compound  case  functional  remark  result
clean silicon (001) 2×1 surface with SB steps of the rebonded type  reaction Ge2H6(g) → Ge2H5* + H* (dissociative adsorption) at the two atoms of the upper terrace's last dimer (bare Si and bare Si), 4.73 nm² slab cell  transition-state theory on RPBE//r2SCAN+rVV10  r2SCAN+rVV10 missed its lab check on barriers; the steps were kept buckled, though a level form with spins is lower in some methods  log10 of the rate of crossing the barrier in s⁻¹ (from the gas at 1 Torr, per free site, 400 °C) -0.7; log10 of the rate of crossing the barrier in s⁻¹ (from the gas at 1 Torr, per free site, 600 °C) -0.2; log10 of the rate of crossing the barrier in s⁻¹ (from the gas at 1 Torr, per free site, 800 °C) 0.2; log10 of the rate of crossing the barrier in s⁻¹ (from the gas at 1 Torr, per free site, 1000 °C) 0.5
clean adatom-covered Ge(111)-(2×2) surface  reaction AlCl3(g) → AlCl2* + Cl* (dissociative adsorption; AlCl2 goes to the Ge rest atom and Cl to the Ge adatom) at an adatom and the nearest rest atom (bare Ge and bare Ge), 1.66 nm² slab cell  transition-state theory on RPBE//r2SCAN+rVV10  r2SCAN+rVV10 missed its lab check on barriers; the saddle may be that of another motion  log10 of the rate of crossing the barrier in s⁻¹ (from the gas at 1 Torr, per free site, 500 °C) 0.7; log10 of the rate constant of crossing the barrier in s⁻¹ (from the adsorbed state, 300 °C) 6.3; log10 of the rate constant of crossing the barrier in s⁻¹ (from the adsorbed state, 400 °C) 7.2; log10 of the rate constant of crossing the barrier in s⁻¹ (from the adsorbed state, 500 °C) 7.9
amorphous Si2N2O with 1.7 NH2, 3.4 OH and 3.4 NH per nm²  etch step (*O)SiF3 + HF(g) → *OH + SiF4(g) (HF breaking the last Si-O back bond, with a neighbouring group of the surface as the proton's relay; once the site has reacted with 2 HF; the site also has a dative bond to *NH2), at the Si that starts bonded to F at 1.64, F at 1.64, F at 1.67, N at 1.74 and O at 1.77 Å, whose 1.77 Å bond breaks, 1.18 nm² cell  transition-state theory on rev-vdW-DF2//r2SCAN+rVV10  r2SCAN+rVV10 missed its lab check on barriers; a higher saddle may lie on the way; its edge-sharing tetrahedra may be unusually reactive; one patch of a glass that a learned potential made; one site of one small amorphous model; other bonds change too; the reference surface relaxed to a lower form; the surface is metastable, as it has a lower form  log10 of the rate of crossing the barrier in s⁻¹ (from the gas at 1 Torr, per free site, 250 °C) -4.2; log10 of the rate of crossing the barrier in s⁻¹ (from the gas at 1 Torr, per free site, 600 °C) -1.6; log10 of the rate constant of crossing the barrier in s⁻¹ (from the adsorbed state, 25 °C) -11.6; log10 of the rate constant of crossing the barrier in s⁻¹ (from the adsorbed state, 250 °C) -1.4; log10 of the rate constant of crossing the barrier in s⁻¹ (from the adsorbed state, 600 °C) 4.0
a-SiO2 at a surface coverage of 4.1 OH/nm²  reaction (O)2BCl* + H2O → (O)2B(OH)* + HCl (co-reactant's ligand exchange; following O-H* + BCl3 → O-BCl2* + HCl and then O-H* + O-BCl2* → (O)2BCl* + HCl; the grafted B is bonded to two O of the surface), periodic cell with a 1.45 nm² cross section  transition-state theory on RPBE//r2SCAN+rVV10  r2SCAN+rVV10 missed its lab check on barriers; one patch of a glass that a learned potential made  log10 of the rate of crossing the barrier in s⁻¹ (from the gas at 1 Torr, per free site, 100 °C) -11.1; log10 of the rate of crossing the barrier in s⁻¹ (from the gas at 1 Torr, per free site, 200 °C) -8.6; log10 of the rate of crossing the barrier in s⁻¹ (from the gas at 1 Torr, per free site, 300 °C) -7.1; log10 of the rate of crossing the barrier in s⁻¹ (from the gas at 1 Torr, per free site, 400 °C) -5.9
alpha-AlF3 (01-12), 6-fold coordinated site  ligand transfer F* + NbCl5 → Cl* + NbFCl4, which hands Cl to a top Al atom (originally bonded to 6 F), lateral cell area of 1.92 nm²  transition-state theory on RPBE//r2SCAN+rVV10  r2SCAN+rVV10 missed its lab check on barriers; a higher saddle may lie on the way; a lower path may exist  log10 of the rate of crossing the barrier in s⁻¹ (from the gas at 1 Torr, per free site, 350 °C) -7.9; log10 of the rate constant of crossing the barrier in s⁻¹ (from the adsorbed state, 150 °C) 0.1; log10 of the rate constant of crossing the barrier in s⁻¹ (from the adsorbed state, 250 °C) 2.5; log10 of the rate constant of crossing the barrier in s⁻¹ (from the adsorbed state, 350 °C) 4.2
(100) HfF4 surface  ligand transfer F* + AlCl(CH3)2 → CH3* + AlFCl(CH3), which hands CH3 to a top Hf atom (originally bonded to 6 F; already with 2 CH3 in place of as many F), lateral cell area of 1.52 nm²  transition-state theory on ωB97M-V//r2SCAN+rVV10  r2SCAN+rVV10 missed its lab check on barriers; a lower path may exist; the barrier may be largely the molecule's release from another site; the products lie above the transition state  log10 of the rate of crossing the barrier in s⁻¹ (from the gas at 1 Torr, per free site, 350 °C) -6.6; log10 of the rate constant of crossing the barrier in s⁻¹ (from the adsorbed state, 150 °C) -13.6; log10 of the rate constant of crossing the barrier in s⁻¹ (from the adsorbed state, 250 °C) -8.8; log10 of the rate constant of crossing the barrier in s⁻¹ (from the adsorbed state, 350 °C) -5.5
AlN (10-10) surface, OH:Al = 1:1 and H:N = 1:1 in the top layer, OH on Al and H on N  reaction O-H* + InMe3 → O-InMe2* + CH4 (first ligand exchange), 0.93 nm² slab cell  transition-state theory on ωB97M-V//r2SCAN+rVV10  r2SCAN+rVV10 missed its lab check on barriers  log10 of the rate of crossing the barrier in s⁻¹ (from the gas at 1 Torr, per free site, 100 °C) 2.9; log10 of the rate of crossing the barrier in s⁻¹ (from the gas at 1 Torr, per free site, 200 °C) 2.1; log10 of the rate of crossing the barrier in s⁻¹ (from the gas at 1 Torr, per free site, 300 °C) 1.7; log10 of the rate of crossing the barrier in s⁻¹ (from the gas at 1 Torr, per free site, 400 °C) 1.3; log10 of the rate constant of crossing the barrier in s⁻¹ (from the adsorbed state, 100 °C) 4.2; log10 of the rate constant of crossing the barrier in s⁻¹ (from the adsorbed state, 200 °C) 6.1
(0001) face of beta-Si3N4 carrying 6.0 NH2 and 6.0 NH groups per square nanometer  etch step (*N)2(*NH)SiH + HCl(g) → (*N)2(*NH)SiCl + H2(g) (HCl replacing H), periodic slab with a lateral area of 1.50 nm²  transition-state theory on HSE06-D3(BJ)//r2SCAN+rVV10 with a CCSD(T) cluster correction  r2SCAN+rVV10 missed its lab check on barriers; a higher saddle may lie on the way  log10 of the rate of crossing the barrier in s⁻¹ (from the gas at 1 Torr, per free site, 250 °C) -8.0; log10 of the rate of crossing the barrier in s⁻¹ (from the gas at 1 Torr, per free site, 600 °C) -3.5
clean β2(2×4) reconstruction of InAs(001)  reaction PH3(g) → PH2* + H* (dissociative adsorption; PH2 goes to the In atom and H to the As atom) at a threefold atom at the trench's edge and the dimer atom that it bears (bare In and bare As), 2.96 nm² slab cell  transition-state theory on r2SCAN+rVV10  this method missed its lab check on barriers  log10 of the rate of crossing the barrier in s⁻¹ (from the gas at 1 Torr, per free site, 400 °C) -1.2; log10 of the rate of crossing the barrier in s⁻¹ (from the gas at 1 Torr, per free site, 550 °C) -0.5; log10 of the rate of crossing the barrier in s⁻¹ (from the gas at 1 Torr, per free site, 700 °C) 0.1; log10 of the rate constant of crossing the barrier in s⁻¹ (from the adsorbed state, 400 °C) 3.9; log10 of the rate constant of crossing the barrier in s⁻¹ (from the adsorbed state, 550 °C) 5.4; log10 of the rate constant of crossing the barrier in s⁻¹ (from the adsorbed state, 700 °C) 6.4
hydroxylated beta-Ga2O3 (010) surface with 5.8 terminal and 5.8 bridging OH groups per square nanometre  reaction O-Sn(iPr)(NMe2)2* + H2O → O-Sn(iPr)(NMe2)(OH)* + HNMe2 (co-reactant's ligand exchange; following O-H* + Sn(iPr)(NMe2)3 → O-Sn(iPr)(NMe2)2* + HNMe2; the grafted Sn is bonded to one O and two OH of the surface), 1.37 nm² slab cell  transition-state theory on rev-vdW-DF2//r2SCAN+rVV10  r2SCAN+rVV10 missed its lab check on barriers; a barrierless path may exist; a higher saddle may lie on the way; the barrier may be largely the molecule's release from another site; the products lie above the transition state; the reference surface relaxed to a lower form  log10 of the rate of crossing the barrier in s⁻¹ (from the gas at 1 Torr, per free site, 100 °C) 5.0; log10 of the rate of crossing the barrier in s⁻¹ (from the gas at 1 Torr, per free site, 200 °C) 4.2; log10 of the rate of crossing the barrier in s⁻¹ (from the gas at 1 Torr, per free site, 300 °C) 3.6; log10 of the rate of crossing the barrier in s⁻¹ (from the gas at 1 Torr, per free site, 400 °C) 3.2; log10 of the rate constant of crossing the barrier in s⁻¹ (from the adsorbed state, 100 °C) 5.2; log10 of the rate constant of crossing the barrier in s⁻¹ (from the adsorbed state, 200 °C) 6.7
4H-SiC(0001), with one F on each top Si atom  etch step (*C)3SiF + F(g) → (*C)2SiF2 + *C• (F• breaking the Si-C back bond, from the Si side), 0.98 nm² cell  transition-state theory on HSE06-D3(BJ)//r2SCAN+rVV10 with a ωB97M-V cluster correction  r2SCAN+rVV10 missed its lab check on barriers; on the hexagonally stacked one of this polytype's two terraces; semilocal DFT tends to lower or remove radicals' barriers  log10 of the rate of crossing the barrier in s⁻¹ (from the gas at 1 Torr, per free site, 25 °C) -9.0; log10 of the rate of crossing the barrier in s⁻¹ (from the gas at 1 Torr, per free site, 250 °C) -3.5; log10 of the rate of crossing the barrier in s⁻¹ (from the gas at 1 Torr, per free site, 600 °C) -0.5
otherwise H-terminated diamond (110) surface  reaction H(g) + NH2* → NH* + H2(g) (abstraction by a radical) at a surface C atom, neighbouring C capped by H, 1.07 nm² simulation cell  transition-state theory on r2SCAN+rVV10  this method missed its lab check on barriers  log10 of the rate of crossing the barrier in s⁻¹ (from the gas at 1 Torr, per free site, 700 °C) 5.2; log10 of the rate of crossing the barrier in s⁻¹ (from the gas at 1 Torr, per free site, 900 °C) 5.1; log10 of the rate of crossing the barrier in s⁻¹ (from the gas at 1 Torr, per free site, 1100 °C) 5.0
clean (110) surface of GaAs  reaction SbH3(g) → SbH2* + H* (dissociative adsorption; SbH2 goes to the Ga atom and H to the As atom) at two bonded surface atoms (bare Ga and bare As), 1.35 nm² slab cell  transition-state theory on r2SCAN+rVV10  this method missed its lab check on barriers  log10 of the rate of crossing the barrier in s⁻¹ (from the gas at 1 Torr, per free site, 400 °C) -0.1; log10 of the rate of crossing the barrier in s⁻¹ (from the gas at 1 Torr, per free site, 550 °C) 0.5; log10 of the rate of crossing the barrier in s⁻¹ (from the gas at 1 Torr, per free site, 700 °C) 0.8; log10 of the rate constant of crossing the barrier in s⁻¹ (from the adsorbed state, 400 °C) 5.9; log10 of the rate constant of crossing the barrier in s⁻¹ (from the adsorbed state, 550 °C) 7.2; log10 of the rate constant of crossing the barrier in s⁻¹ (from the adsorbed state, 700 °C) 8.1
hydrogen-passivated Si0.5Ge0.5(100)-2×1 surface with a single H bonded to every dimer atom  etch step (*Ge)2(*SiH)Ge• + CH2F2(g) → (*Ge)2(*SiH)GeF + CH2F(g) (the dangling bond taking F from CH2F2), periodic slab with a lateral area of 1.22 nm²  transition-state theory on RPBE//r2SCAN+rVV10  r2SCAN+rVV10 missed its lab check on barriers; one random arrangement of the alloy; semilocal DFT tends to lower or remove radicals' barriers  log10 of the rate of crossing the barrier in s⁻¹ (from the gas at 1 Torr, per free site, 25 °C) -16.6; log10 of the rate of crossing the barrier in s⁻¹ (from the gas at 1 Torr, per free site, 250 °C) -8.1; log10 of the rate of crossing the barrier in s⁻¹ (from the gas at 1 Torr, per free site, 600 °C) -3.2
bare A face of InP(111) reconstructed with 2×2 periodicity  reaction AsH3(g) → AsH2* + H* (dissociative adsorption; AsH2 goes to the In atom and H to the P atom) at two bonded surface atoms (bare In and bare P), 1.80 nm² slab cell  transition-state theory on RPBE//r2SCAN+rVV10  r2SCAN+rVV10 missed its lab check on barriers  log10 of the rate of crossing the barrier in s⁻¹ (from the gas at 1 Torr, per free site, 400 °C) -4.4; log10 of the rate of crossing the barrier in s⁻¹ (from the gas at 1 Torr, per free site, 550 °C) -3.1; log10 of the rate of crossing the barrier in s⁻¹ (from the gas at 1 Torr, per free site, 700 °C) -2.1
pristine Al(111) surface  reaction SiCl4 → SiCl3* + Cl* (dissociative adsorption), 1.10 nm² slab cell  transition-state theory on rev-vdW-DF2//r2SCAN+rVV10  r2SCAN+rVV10 missed its lab check on barriers  log10 of the rate of crossing the barrier in s⁻¹ (from the gas at 1 Torr, per free site, 100 °C) -3.0; log10 of the rate of crossing the barrier in s⁻¹ (from the gas at 1 Torr, per free site, 200 °C) -1.9; log10 of the rate of crossing the barrier in s⁻¹ (from the gas at 1 Torr, per free site, 300 °C) -1.1; log10 of the rate of crossing the barrier in s⁻¹ (from the gas at 1 Torr, per free site, 400 °C) -0.6; log10 of the rate constant of crossing the barrier in s⁻¹ (from the adsorbed state, 100 °C) 3.6; log10 of the rate constant of crossing the barrier in s⁻¹ (from the adsorbed state, 200 °C) 5.6
non-crystalline AlOF  ligand transfer F* + HBr → Br* + HF, which hands Br to a top Al atom (originally bonded to 4 F and 2 O), lateral cell area of 1.39 nm²  transition-state theory on r2SCAN+rVV10  this method missed its lab check on barriers; a higher saddle may lie on the way; one site of one small amorphous model; the barrier may be largely the molecule's release from another site; the products lie above the transition state; the starting site has a lower form  log10 of the rate of crossing the barrier in s⁻¹ (from the gas at 1 Torr, per free site, 150 °C) -1.0; log10 of the rate of crossing the barrier in s⁻¹ (from the gas at 1 Torr, per free site, 250 °C) -0.4; log10 of the rate of crossing the barrier in s⁻¹ (from the gas at 1 Torr, per free site, 350 °C) 0.0; log10 of the rate constant of crossing the barrier in s⁻¹ (from the adsorbed state, 150 °C) 2.5; log10 of the rate constant of crossing the barrier in s⁻¹ (from the adsorbed state, 250 °C) 4.3; log10 of the rate constant of crossing the barrier in s⁻¹ (from the adsorbed state, 350 °C) 5.6
fluorinated C-type In2O3(111), 10.1 F per nm²  etch step *InF3 + HF(g) → *InF3-F + H (on 1 O) (HF splitting its H-F bond), at a site with one In that starts bonded to O at 2.09, O at 2.17, O at 2.29, F at 2.11, F at 2.16 and F at 2.24 Å, 1.78 nm² cell  transition-state theory on rev-vdW-DF2//r2SCAN+rVV10  not checked against measurements; a barrierless path may exist; a higher saddle may lie on the way; a lower path may exist; a surface atom is also pulled from its site; the surface has many forms, and lower ones may exist  log10 of the rate of crossing the barrier in s⁻¹ (from the gas at 1 Torr, per free site, 250 °C) -1.3; log10 of the rate of crossing the barrier in s⁻¹ (from the gas at 1 Torr, per free site, 600 °C) 0.3; log10 of the rate constant of crossing the barrier in s⁻¹ (from the adsorbed state, 25 °C) -7.4; log10 of the rate constant of crossing the barrier in s⁻¹ (from the adsorbed state, 250 °C) 1.5; log10 of the rate constant of crossing the barrier in s⁻¹ (from the adsorbed state, 600 °C) 6.2
hydroxylated (0001) surface of wurtzite-type ZnO, bearing 5.6 bridging OH groups per square nanometre  reaction O-InMe(dmp)* + H2O → O-In(OH)(dmp)* + CH4 (co-reactant's ligand exchange; following O-H* + InMe2(dmp) → O-InMe(dmp)* + CH4; the grafted In is bonded to one O and one OH of the surface; dmp = 3-dimethylaminopropyl), 1.08 nm² slab cell  transition-state theory on ωB97M-V//r2SCAN+rVV10  r2SCAN+rVV10 missed its lab check on barriers; a higher saddle may lie on the way; other bonds change too; the polar slab has an unscreened field; the reference surface relaxed to a lower form  log10 of the rate of crossing the barrier in s⁻¹ (from the gas at 1 Torr, per free site, 200 °C) -4.9; log10 of the rate of crossing the barrier in s⁻¹ (from the gas at 1 Torr, per free site, 300 °C) -3.7; log10 of the rate of crossing the barrier in s⁻¹ (from the gas at 1 Torr, per free site, 400 °C) -2.8; log10 of the rate constant of crossing the barrier in s⁻¹ (from the adsorbed state, 100 °C) -7.5; log10 of the rate constant of crossing the barrier in s⁻¹ (from the adsorbed state, 200 °C) -3.0; log10 of the rate constant of crossing the barrier in s⁻¹ (from the adsorbed state, 300 °C) -0.1
(2×1) phase of Cl-covered Ge(001)  reaction Ge2H6(g) + Cl* → GeH3* + GeH3Cl(g) (exchange with a surface group; the two bonds swap partners) at a surface Sn atom next to Ge, 2.56 nm² slab cell  transition-state theory on rev-vdW-DF2//r2SCAN+rVV10  not checked against measurements; other bonds change too  log10 of the rate of crossing the barrier in s⁻¹ (from the gas at 1 Torr, per free site, 300 °C) -8.3; log10 of the rate of crossing the barrier in s⁻¹ (from the gas at 1 Torr, per free site, 400 °C) -6.7; log10 of the rate of crossing the barrier in s⁻¹ (from the gas at 1 Torr, per free site, 500 °C) -5.4; log10 of the rate constant of crossing the barrier in s⁻¹ (from the adsorbed state, 300 °C) 1.5; log10 of the rate constant of crossing the barrier in s⁻¹ (from the adsorbed state, 400 °C) 3.4; log10 of the rate constant of crossing the barrier in s⁻¹ (from the adsorbed state, 500 °C) 4.8
clean (110) surface of GaSb  reaction H2Se(g) → SeH* + H* (dissociative adsorption; SeH goes to the Ga atom and H to the Sb atom) at two bonded surface atoms (bare Ga and bare Sb), 1.58 nm² slab cell  transition-state theory on r2SCAN+rVV10  this method missed its lab check on barriers  log10 of the rate of crossing the barrier in s⁻¹ (from the gas at 1 Torr, per free site, 400 °C) 2.0; log10 of the rate of crossing the barrier in s⁻¹ (from the gas at 1 Torr, per free site, 550 °C) 2.1; log10 of the rate of crossing the barrier in s⁻¹ (from the gas at 1 Torr, per free site, 700 °C) 2.2; log10 of the rate constant of crossing the barrier in s⁻¹ (from the adsorbed state, 400 °C) 7.0; log10 of the rate constant of crossing the barrier in s⁻¹ (from the adsorbed state, 550 °C) 8.1; log10 of the rate constant of crossing the barrier in s⁻¹ (from the adsorbed state, 700 °C) 8.8
fluorinated α-Al2O3(0001) with 15.3 F/nm²  ligand transfer F* + SnCl4 → Cl* + SnFCl3, which hands Cl to a top Al atom (originally bonded to 3 O and 3 F), lateral cell area of 1.37 nm²  transition-state theory on RPBE//r2SCAN+rVV10  r2SCAN+rVV10 missed its lab check on barriers; a lower path may exist; a surface atom is also pulled from its site  log10 of the rate of crossing the barrier in s⁻¹ (from the gas at 1 Torr, per free site, 150 °C) -27.7; log10 of the rate of crossing the barrier in s⁻¹ (from the gas at 1 Torr, per free site, 250 °C) -22.0; log10 of the rate of crossing the barrier in s⁻¹ (from the gas at 1 Torr, per free site, 350 °C) -18.2
bare NiAl(110) surface  etch step CH3Cl(g) → CH3 (on 1 Al) + Cl (on 1 Al and 2 Ni) (CH3Cl breaking its C-Cl bond), lateral cell area of 0.92 nm²  transition-state theory on rev-vdW-DF2//r2SCAN+rVV10  not checked against measurements  log10 of the rate of crossing the barrier in s⁻¹ (from the gas at 1 Torr, per free site, 25 °C) -4.8; log10 of the rate of crossing the barrier in s⁻¹ (from the gas at 1 Torr, per free site, 250 °C) -1.3; log10 of the rate of crossing the barrier in s⁻¹ (from the gas at 1 Torr, per free site, 600 °C) 0.8; log10 of the rate constant of crossing the barrier in s⁻¹ (from the adsorbed state, 25 °C) 0.5; log10 of the rate constant of crossing the barrier in s⁻¹ (from the adsorbed state, 250 °C) 5.9; log10 of the rate constant of crossing the barrier in s⁻¹ (from the adsorbed state, 600 °C) 8.8
pristine Pd(111) surface  reaction N2H4 → NHNH2* + H* (dissociative adsorption), 1.05 nm² slab cell  transition-state theory on RPBE//r2SCAN+rVV10  r2SCAN+rVV10 missed its lab check on barriers; its electronic state is in doubt  log10 of the rate of crossing the barrier in s⁻¹ (from the gas at 1 Torr, per free site, 300 °C) -4.2; log10 of the rate of crossing the barrier in s⁻¹ (from the gas at 1 Torr, per free site, 400 °C) -3.4; log10 of the rate constant of crossing the barrier in s⁻¹ (from the adsorbed state, 100 °C) 2.0; log10 of the rate constant of crossing the barrier in s⁻¹ (from the adsorbed state, 200 °C) 4.3; log10 of the rate constant of crossing the barrier in s⁻¹ (from the adsorbed state, 300 °C) 5.8; log10 of the rate constant of crossing the barrier in s⁻¹ (from the adsorbed state, 400 °C) 6.9